First-principles data

PET-OMat-S (machine-learned potential) run on MgCdS2 (space group Pmn21) finished: energy difference ΔE with respect to the Pmc21 ordered configuration = 1.016 meV atom⁻¹
r²SCAN+rVV10 run on TiNbCo2Cu (space group Cmmm, No. 65) (remark: doubtful: it includes the strain energy of another functional's geometry) finished: energy difference ΔE with respect to the Pmc21 ordered configuration = 5.581 meV atom⁻¹
DFT-PBEsol run on ordered InAs0.5Sb0.5 (space group Pmn21, No. 31) finished: energy difference ΔE with respect to the Pmc21 ordered configuration = 3.680 meV atom⁻¹
BEEF-vdW run on SnPbGe2 (space group Cc, No. 9) (remark: doubtful: it includes the strain energy of another functional's geometry) finished: energy difference ΔE with respect to the Pmc21 ordered configuration = 2.337 meV atom⁻¹
MN15 run on ordered Mg0.5Cd0.5Te (space group Pmn21, No. 31) (remark: doubtful: it includes the strain energy of another functional's geometry) finished: energy difference ΔE with respect to the Pmc21 ordered configuration = -0.387 meV atom⁻¹
r²SCAN+SOC run on Ti2PtSiGe (space group Cmmm, No. 65) (remark: doubtful: it includes the strain energy of another functional's geometry) finished: energy difference ΔE with respect to the Pmc21 ordered configuration = 6.086 meV atom⁻¹
DFT (r2SCAN) run on ordered CaMgSi0.5Ge0.5 (space group P21/m, No. 11) finished: energy difference ΔE with respect to the Pmc21 ordered configuration = 0.037 meV atom⁻¹
LC-ωPBE run on MgZnSe2 (space group P1) (remark: doubtful: it includes the strain energy of another functional's geometry) finished: energy difference ΔE with respect to the Pmc21 ordered configuration = 2.833 meV atom⁻¹